We ran RPBE//r2SCAN+rVV10 on the reaction MoO2Cl* → MoO2* + Cl* (further dissociation; following MoO2Cl2 → MoO2Cl* + Cl*; the grafted Mo is bonded to one N and one Ta of the surface) on bare cubic TaN(100), distorted (1.54 nm² cell) (remark: not checked against measurements; a higher saddle may lie on the way; its electronic state is in doubt; other bonds change too; the forward barrier counts from a state in which a bond has already changed; the ideal slab's distortion is peculiar to this cell; the saddle covers only a later part of the step; the saddle covers only part of the step; the saddle may be that of another motion; the starting surface has a lower form) and found that its reverse activation barrier Ea(rev) is 0.29 eV. We ran RPBE//r2SCAN+rVV10 on the etch step (*Ge)(*GeH)Ge(OH)2 + H2O(g) + H2O(g) → (*Ge)Ge(OH)3 + *GeH2 + H2O(g) (H2O breaking the Ge-Ge chain bond, with a second H2O as the proton's relay; once the site has reacted with 1 H2O) on hydrogen-terminated germanium (110) with one Ge-H bond per top-layer atom (supercell cross-section 1.36 nm²) (remark: r2SCAN+rVV10 missed its lab check on barriers; a higher saddle may lie on the way; the saddle covers only a later part of the step; the saddle covers only part of the step) and found that its reverse barrier from the adsorbed products is 0.69 eV. We ran HSE06-D3(BJ)//r2SCAN+rVV10 on the reaction Ga(C2H5)3(g) + H* → Ga(C2H5)2* + C2H6(g) (exchange with a surface group; the molecule's C atom bonds to the surface group's H atom, and the rest of the molecule stays on the surface) at a surface Al atom on H-terminated AlN(0001) (three-quarters of the surface atoms H-terminated, A = 1.00 nm² per cell) (remark: not checked against measurements; a higher saddle may lie on the way; a lower path may exist; other bonds change too; the saddle covers only a later part of the step; the saddle covers only part of the step) and found that its reverse barrier from the adsorbed products is 2.29 eV. We ran RPBE//r2SCAN+rVV10 on the ligand transfer F* + BCl3 → Cl* + BFCl2, which hands Cl to a top Zr atom (originally bonded to 6 F; already with 2 Cl in place of as many F) on (100) surface of β-ZrF4 (1.54 nm^2 surface supercell) (remark: r2SCAN+rVV10 missed its lab check on barriers) and found that its reverse barrier from the adsorbed products is 0.05 eV. We ran r2SCAN+rVV10 on the etch step HCl(g) → Cl (on 1 Zr) + H (on 1 O), with the surface's Zr-F, Zr-F and Zr-F formed, and F-Zr, Zr-F and Zr-F parted (HCl splitting its H-Cl bond, starting over Zr and O) on monoclinic ZrO2(-111) fluorinated to 18.0 F nm⁻² (supercell cross-section 1.33 nm²) (remark: not checked against measurements; a higher saddle may lie on the way; the saddle covers only a later part of the step; the saddle covers only part of the step; the surface is metastable, as it has a lower form) and found that its backward barrier is 0.07 eV. We ran HSE06-D3(BJ)//r2SCAN+rVV10 on the etch step Cl(g) → Cl (on its neighbour Si), with the surface's C-Si (the named bond) parted (the first reaction of Cl• near the C-Si dimer bond of (*Si)2(*SiCl)CCl; C in place of the reacting Si atom) on Si(100)(2×1)-Cl, one Cl atop each dimer atom (1.18 nm^2 surface supercell) (remark: this method missed its lab check on barriers; another bond may react more easily; its electronic state is in doubt; semilocal DFT tends to lower or remove radicals' barriers; the etchant has already bound at the start; the saddle covers only part of the step; the saddle may be that of another motion) and found that its barrier height for the reverse reaction is 2.10 eV. When a Ga dangling bond (backed by three As) near the interface of HfO2 on GaAs(110) (1.0 Å into the GaAs from interface 1, the upper (110) face of GaAs against HfO2, total charge 0, reaction: Ga• + H2O → Ga-OH + H) is calculated with LC-ωPBE (remark: one path at one site in one model; the released atom ends up bonded, not free; may include a change elsewhere in the stack; not checked against measurements), the backward barrier is 1.06 eV. We ran rev-vdW-DF2//r2SCAN+rVV10 on the etch step (*Ge)GeCl3 + H(g) → *Ge• + GeHCl3(g) (H• breaking the last Ge-Ge back bond; once the site has reacted with 2 Cl2) on (100)-oriented Si0.5Ge0.5 with a 2×1 surface whose dimer atoms each carry one Cl (at a site with one Ge that starts bonded to Cl at 2.17, Cl at 2.17, Cl at 2.19 and Ge at 2.57 Å, whose 2.57 Å bond breaks, 1.22 nm² cell) (remark: r2SCAN+rVV10 missed its lab check on barriers; a lower path may exist; includes the strain of a crowded layer; may include the relief of strain in an etched pit; one random arrangement of the alloy; semilocal DFT tends to lower or remove radicals' barriers) and found that its reverse barrier from the adsorbed products is 3.25 eV. We ran ωB97M-V//r2SCAN+rVV10 with a CCSD(T) cluster correction on the etch step (*O)2Si(OH)2 + HCl(g) + H2O(g) → (*O)2SiCl(OH) + H2O(g) + H2O(g) (HCl replacing OH, with H2O as the proton's relay) on α-quartz SiO2(0001) with 9.7 OH per nm², all in geminal Si(OH)2 pairs (1.44 nm^2 surface supercell) (remark: r2SCAN+rVV10 missed its lab check on barriers; a higher saddle may lie on the way; the saddle covers only a later part of the step; the saddle covers only part of the step) and found that its reverse barrier from the adsorbed products is 0.58 eV. When an As DB (AsGaIn back-bonded) near Al2O3/In0.5Ga0.5As(001) with As termination (1.3 Å into the In0.5Ga0.5As from interface 1, the upper As-terminated (001) face of In0.5Ga0.5As against Al2O3, total charge 0, reaction: As• + NH3 → As-NH2 + H) is calculated with LC-ωPBE (remark: one path at one site in one model; the dangling bond's spin starts on another atom; the released atom ends up bonded, not free; an end point may not be fully relaxed; may include a change elsewhere in the stack; more than one step, with one saddle converged; the path dips below its end; not checked against measurements), the backward barrier is 0.54 eV. When a near-interface Si dangling bond with two O and one Si back-bonds at SiO2 on Si(001) (model 2) (0.9 Å into the amorphous SiO2 from interface 1, total charge 0, reaction: Si-F → bare Si + F in a nearby bond) is calculated with HSE06 (remark: one path at one site in one model; a route with other bond changes is lower; the end is hardly a minimum; not checked against measurements), the backward barrier is 0.00 eV. We ran rev-vdW-DF2//r2SCAN+rVV10 on the reaction Zn(C2H5)2(g) + NH2* → NH(ZnC2H5)* + C2H6(g) (exchange with a surface group; the two bonds swap partners) at a surface Ga atom on otherwise clean GaN(10-10) (a neighbouring N bears H, 1.32 nm² cell) (remark: not checked against measurements; a barrierless path may exist; a higher saddle may lie on the way; the saddle covers only a later part of the step; the saddle covers only part of the step) and found that its reverse barrier from the adsorbed products is 0.44 eV. When the ligand transfer F* + SiCl4 → Cl* + SiFCl3, which hands Cl to a top In atom (originally bonded to 6 F; already with 2 Cl in place of as many F) on InF3(01-12) facet (1.17 nm^2 surface supercell) is calculated with rev-vdW-DF2//r2SCAN+rVV10 (remark: r2SCAN+rVV10 missed its lab check on barriers; a higher saddle may lie on the way; other bonds change too; the saddle covers only a later part of the step; the saddle covers only part of the step), the reverse barrier from the adsorbed products is 1.82 eV. When a pristine Al-Sn bond near the interface of non-crystalline Al2O3 on SnO(001) (0.7 Å into the SnO from interface 1, total charge 0, reaction: Al-Sn + HF → Al-F + H-Sn) is calculated with HISS (remark: one path at one site in one model; may include a change elsewhere in the stack; more than one step, with one saddle converged; the end differs between HSE06 and r2SCAN; not checked against measurements), the backward barrier is 2.07 eV. When the etch step *In + *AsH2 + HF(g) → *In-F + AsH3(g) (HF turning AsH2 into AsH3; once the site has reacted with 2 HF) on clean (110) facet of InAs (supercell cross-section 1.57 nm²) is calculated with HSE06-D3(BJ)//r2SCAN+rVV10 (remark: not checked against measurements; a higher saddle may lie on the way; the saddle covers only a later part of the step; the saddle covers only part of the step), the reverse barrier from the adsorbed products is 0.04 eV. We ran HISS on a Si dangling bond (backed by two Si and one Ge, a centre of the Pb family) near the interface of SiO2 on Si0.5Ge0.5(001) strained to Si (0.9 Å into the Si0.5Ge0.5 from interface 1, total charge 0, reaction: Si• + H2O → Si-OH + H) (remark: one path at one site in one model; the bonds that change differ from those named; the released atom ends up bonded, not free; may include a change elsewhere in the stack; not checked against measurements) and found that its backward barrier is 1.33 eV. When the etch step CCl4(g) → CCl3 (on 1 Ru) + Cl (on 1 Ru), where the CCl3 is held only through its Cl, with no bond from its C to the surface (CCl4 breaking its C-Cl bond) on bare RuO2(110) (1.18 nm² cell) is calculated with rev-vdW-DF2//r2SCAN+rVV10 (remark: not checked against measurements; a far lower form of the product probably exists; its electronic state is in doubt; r2SCAN+rVV10's magnetism here may be an artefact), the barrier height for the reverse reaction is -0.06 eV. We ran HISS on V_O near the HfO2/Si(001) interface (6.5 Å into the amorphous HfO2 from interface 1, the upper (001) face of Si against HfO2, total charge 0, reaction: the O vacancy + H2 → 2 H on its cations) (remark: one path at one site in one model; the H2 is bound to the site; a doubtful saddle; no saddle lies above both ends; not checked against measurements) and found that its backward barrier is 2.20 eV. We ran RPBE on a N3≡Ga• dangling bond near the SiO2/Al0.25Ga0.75N polar-face interfaces (0.6 Å into the Al0.25Ga0.75N from interface 1, the metal face, (0001), of Al0.25Ga0.75N against SiO2, total charge 0, reaction: Ga• + H2O → Ga-OH + H) (remark: one path at one site in one model; the released atom ends up bonded, not free; more than one step, with one saddle converged; the products have a lower arrangement; not checked against measurements) and found that its backward barrier is 0.04 eV. We ran r2SCAN+rVV10 on an O vacancy close to the o-Hf0.5Zr0.5O2(100)/a-Al2O3 heterointerface (5.9 Å into the orthorhombic Hf0.5Zr0.5O2 from interface 1, total charge 0, reaction: among the atoms of the O vacancy + H2, a step that breaks Zr-H and Hf-H and forms Hf-H) (remark: one path at one site in one model; a more direct path may be much lower; a doubtful saddle; no saddle lies above both ends; not checked against measurements) and found that its backward barrier is 0.84 eV. We ran HSE06-D3(BJ)//r2SCAN+rVV10 on the reaction O-Zr(NMe2)3* + H2O → O-Zr(NMe2)2(OH)* + HNMe2 (co-reactant's ligand exchange; following O-H* + Zr(NMe2)4 → O-Zr(NMe2)3* + HNMe2; the grafted Zr is bonded to one O and two OH of the surface) on hydroxylated hexagonal La2O3(0001) (10.0 OH nm⁻²) (periodic surface cell, 1.20 nm²) (remark: r2SCAN+rVV10 missed its lab check on barriers; a higher saddle may lie on the way; the saddle covers only a later part of the step; the saddle covers only part of the step) and found that its reverse barrier from the adsorbed products is -0.02 eV. When an O vacancy close to the o-HfO2(100)/a-SiO2 heterointerface (5.0 Å into the amorphous SiO2 from interface 1, total charge 0, reaction: Si-Si + H2O → Si-OH + H-Si) is calculated with HISS (remark: one path at one site in one model; may include a change elsewhere in the stack; the products have a lower arrangement; not checked against measurements), the backward barrier is 2.66 eV. We ran RPBE on a carbon dangling bond back-bonded to three silicon atoms near the interface of SiO2 on the polar basal faces of 4H-SiC (model #2) (0.8 Å into the 4H-SiC from interface 2, the C face, (000-1), of 4H-SiC against SiO2, total charge 0, reaction: C• + H2 → C-H + H) (remark: one path at one site in one model; no saddle lies above both ends; the same calculation in HSE06 missed its lab check) and found that its backward barrier is 0.04 eV. When a Ge dangling bond (backed by two Ge and one Si) near the interface of SiO2 on relaxed Si0.25Ge0.75(001) (0.5 Å into the Si0.25Ge0.75 from interface 2, total charge 0, reaction: Ge• + H2O → Ge-OH + H) is calculated with r²SCAN (remark: one path at one site in one model; the released atom ends up bonded, not free; an end point may not be fully relaxed; more than one step, with one saddle converged; the path dips below its end; not checked against measurements), the backward barrier is 0.27 eV. When the reaction N-H* + WF6 → N-WF5* + HF (first ligand exchange) on TiN(111), with a full layer of NH in the places of the next N (0.93 nm² cell) is calculated with r2SCAN+rVV10 (remark: this method missed its lab check on barriers; a higher saddle may lie on the way; a lower path may exist; a structure isn't fully relaxed), the reverse barrier from the adsorbed products is 0.19 eV. We ran HSE06 on a Si dangling bond (two O neighbors and one Si neighbor) near the interface between SiO2 and Si0.75Ge0.25(110) pseudomorphically strained to Si (1.4 Å into the amorphous SiO2 from interface 1, total charge 0, reaction: Si-F + H2O → Si-OH + HF) (remark: one path at one site in one model; an end point may not be fully relaxed; not checked against measurements) and found that its backward barrier is 0.98 eV. When a near-interface N dangling bond back-bonded to two Si for Si3N4 on Si(001) (1.6 Å into the amorphous Si3N4 from interface 2, total charge -1, reaction: N-H → bare N + H in a nearby bond) is calculated with HISS (remark: one path at one site in one model; the bonds that change differ from those named; the products have a lower arrangement; not checked against measurements), the backward barrier is 0.37 eV. We ran ωB97M-V//r2SCAN+rVV10 on the reaction BH3(g) + H* → BH2* + H2(g) (exchange with a surface group; the two bonds swap partners) at a surface Si atom on H/Si(001)-(2×1) with one subsurface C atom under the active site (periodic surface cell, 2.36 nm²) (remark: not checked against measurements; a barrierless path may exist; a higher saddle may lie on the way; the saddle covers only a later part of the step; the saddle covers only part of the step; the saddle may be that of another motion) and found that its reverse barrier from the adsorbed products is 0.12 eV. When the etch step *AsH2 + *AsH → *As + AsH3(g) (AsH3 forming from AsH2 and a neighbouring AsH; once the site has reacted with 3 HF) on clean (110) facet of GaAs (supercell cross-section 1.35 nm²) is calculated with RPBE//r2SCAN+rVV10 (remark: not checked against measurements; a higher saddle may lie on the way; the initial surface may have a lower form; the product's form varies between like surfaces; the reference surface relaxed to a lower form; the saddle covers only a later part of the step; the saddle covers only part of the step), the reverse barrier from the adsorbed products is 1.11 eV. We ran HSE06-D3(BJ)//r2SCAN+rVV10 on the reaction Si3H8(g) → Si2H5* + SiH3* (dissociative adsorption; Si2H5 goes to the Ge atom and SiH3 to the Sn atom) at the two atoms of one dimer (bare Ge and bare Sn) on otherwise H-terminated Ge(001)-(2×1) (periodic surface cell, 2.56 nm²) (remark: r2SCAN+rVV10 missed its lab check on barriers; one fragment hasn't reached its own site; other bonds change too) and found that its reverse activation barrier Ea(rev) is 0.33 eV. We ran r²SCAN on a regular Hf–O bond near the interface of orthorhombic-phase Hf0.5Zr0.5O2(100) on amorphous SiO2 (0.2 Å into the orthorhombic Hf0.5Zr0.5O2 from interface 1, total charge 0, reaction: among the atoms of Hf-O + HF, a step that breaks Zr-O, Hf-O, Hf-O, Hf-O, Si-O and F-H and forms Zr-O, Hf-O, Hf-O, Si-F and O-H) (remark: one path at one site in one model; a more direct path may be much lower; an end point may not be fully relaxed; the path dips below its end; not checked against measurements) and found that its backward barrier is 1.54 eV. When a near-interface N dangling bond back-bonded to two Si for Si2N2O on Si(001) (4.7 Å into the amorphous Si2N2O from interface 2, total charge 0, reaction: N• + H2 → N-H + H) is calculated with r2SCAN+rVV10 (remark: one path at one site in one model; the released atom ends up bonded, not free; not checked against measurements), the backward barrier is 1.02 eV.